First-principles data

C14H10N2NiO4S4 [P-1]
functional: r2SCAN+rVV10
pressure coefficient of the band gap dE_g/dP: 29.0 meV/GPa
theoretical hydrostatic deformation potential of the gap (dE_g/dlnV): -0.48 eV
theoretical dE_g^dir/d ln V: -0.36 eV
bulk modulus: 16.5 GPa